Simulation summary

* ilmenite-type ZnSnO3 [R-3]: rigid-ion Morse (force field) mean atomic volume 11.2 Å3/atom
* Heusler TiRu2Al [Fm-3m], neutral Ru vacancy, 32-atom cell: r²SCAN average outward displacement of the defect's nearest neighbors -0.006 Å, maximum displacement of a host atom from its unrelaxed position 0.020 Å
* NaNbSeS [P-6m2]: DFT-LDA formation energy per atom -1.26 eV atom⁻¹
* quartz (SiO2) [P3221], (0001) slab, d_slab = 5.5 Å: HSE06@PBE IP 9.64 eV [experimental value: SiO2 (amorphous): ionisation energy = 9.4 eV]